Task: estimate the DFT-HSE06 result for tetragonal zirconium monosulfide [P4/nmm] (remark: doubtful).
Answer: average electron speed at the Fermi level 5.070 10⁵ m/s

Q: What does PET-OMat-S (machine-learned potential) give for orthorhombic La2CuZn [Pmm2]?
A: The B_0 is 34 GPa.

Q: What does DFT-r2SCAN give for MgBe2HgTe4 [P-42m] (remark: doubtful)?
A: The CBM effective mass is 0.15 m_e.

Q: What does PET-OMat-S (machine-learned potential) give for trigonal KNaZn2As2 [P-3m1]?
A: The volume is 25.1 Å^3/atom.

Q: What does r2SCAN+D3(BJ) give for Hf2TiSe3Te3 [P3m1] (+4.5% uniaxial strain along [11-20])?
A: The cell length a is 3.808 angstrom, the c is 19.28 angstrom, the mass density is 6.855 g cm⁻³, the nearest-neighbor distance averaged over all atoms is 2.712 angstrom, the minimum first-shell distance around Se is 2.644 angstrom and the distance from selenium to the furthest atom in its first coordination sphere is 2.707 angstrom.

Q: What does HSEsol give for tetragonal Ga2CS [I-42d] ((100) in-plane biaxial strain of -3.6%, no out-of-plane cell relaxation)?
A: The calculated smallest valence-to-conduction band gap at the same k-point is 2.180 eV.

Q: What does DFT-PBEsol give for orthorhombic Zr3Co6Al2In [Immm]?
A: The net magnetization is 0.25 μB/atom.

Q: What does MACE-MPA-0 (machine-learned potential) give for hexagonal Ta4GaC2As [P-6m2]?
A: The B_0 is 208 GPa.

Task: estimate the DFT-PBEsol result for monoclinic Ba2Li3Al [Cm].
Answer: mean first-shell distance at the Li site 3.000 angstrom

Q: What does PET-OMat-S (machine-learned potential) give for rhombohedral InGa5AlSb7 [R3m]?
A: The volume is 30.9 Å^3/atom.

Task: estimate the r2SCAN+D3(BJ) result for trigonal HfSeTe [P3m1] (ε_[11-20] = +3.6%, uniaxial) (remark: without LO-TO splitting).
Answer: highest Γ-point phonon frequency 207 cm⁻¹

Task: estimate the DFT-r2SCAN result for tetragonal Ca2AgInSe4 [I-42m].
Answer: mass density 4.054 g cm⁻³, nearest-neighbor distance averaged over all atoms 2.675 angstrom, cell length a 6.405 angstrom, c 12.35 angstrom and Ca-site bond length averaged over the 4 nearest neighbours 2.821 angstrom

Task: estimate the DFT-r2SCAN result for trigonal YPd2AlGa2 [P-3m1] (lattice parameters set to YPd2ZnGa2 values).
Answer: basal-plane resistivity due to electron-phonon scattering at 300 K 27.32 μΩ-cm, phonon-limited resistivity along the c axis at 300 K 45.66 μΩ-cm, electron-phonon coupling parameter 0.813 and mean free path of electrons at 300 K 3.878 nm

Q: What does DFT-HSE06 give for Li5AgH4At2 [C222]?
A: The calculated smallest valence-to-conduction band gap at the same k-point is 2.724 eV and the m_h* (harmonic average over directions) is 0.435 m_e.

Q: What does BEEF-vdW give for orthorhombic Si2CGe [Pmn21] (ε_[010] = +1.2%, uniaxial)?
A: The density of states within about 0.2 eV of the Fermi energy is 0.175 states/eV per atom.

Task: estimate the DFT-HSE06 result for tetragonal Cd3ZnSe4 [I-42m].
Answer: calculated energy gap 1.63 eV

Task: estimate the GAM result for monoclinic Pd10ZnHg [C2/m].
Answer: enthalpy of formation -0.17 eV atom⁻¹

Q: What does AM05 give for trigonal SnSi5C6 [P3m1]?
A: The CBM effective mass is 0.44 m_e.

Q: What does MACE-MPA-0 (machine-learned potential) give for tetragonal MgNiO2 [I41/amd] (remark: not the ground state)?
A: The C44 is 106.9 GPa, the ν_VRH is 0.245, the longitudinal sound speed in the polycrystalline material is 7.576 km/s, the isotropic aggregate V_S is 4.404 km/s and the Debye temperature from elastic constants is 684.0 K.

Q: What does HISS+SOC give for tetragonal Cs2SrF4 [I4/mmm]?
A: The lowest zone-center optical phonon frequency (negative if imaginary) is 17.23 cm⁻¹.

Task: estimate the TASK result for monoclinic ZnTeO4 [P2/c] (+2.4% (010) biaxial strain).
Answer: calculated energy gap 2.12 eV

Task: estimate the PET-OMAD-S (machine-learned potential) result for monoclinic MgHg5S5Se [Cm].
Answer: enthalpy of formation -0.38 eV atom⁻¹

Task: estimate the DFT-HSE06 result for tetragonal NiAg2SnTe4 [I-42m] (remark: doubtful: it includes the strain energy of another functional's geometry).
Answer: enthalpy of formation -0.12 eV atom⁻¹

Q: What does DFT-PBEsol give for orthorhombic GaAlPSb [Pmm2] (+3% (010) biaxial strain) (remark: doubtful: it relaxed to a cell whose proportions differ from the given one's by over 8%)?
A: The calculated energy gap is 0.00 eV.